Computed values

Crystal & Space group & Case & Theory & Remark & Result \\
\hline
Tl$_3$Cd$_2$Cl$_7$ & I4/mmm & - & PBEsol+SOC & doubtful: it includes the strain energy of another functional's geometry & E$_{form}$ -0.98 eV atom⁻¹ \\
antiperovskite La$_3$AlC & - & - & r2SCAN meta-GGA & without LO-TO splitting & highest-frequency Γ mode without LO–TO splitting 137 cm-1 \\
Al2PtPd & P4/mmm & - & DFT (PBEsol) & - & E$_{form}$ -0.93 eV atom⁻¹ \\
ZnScZr$_2$ & P4mm & cell parameters taken from MgScZr$_2$ & r2SCAN meta-GGA & - & ab-plane electron-phonon resistivity at 300 K 116.0 μΩ·cm; c-axis electron-phonon resistivity at 300 K 249.7 μΩ·cm; dimensionless electron–phonon coupling λ$_{el}$-ph 0.971; electron MFP at 300 K 1.552 nm \\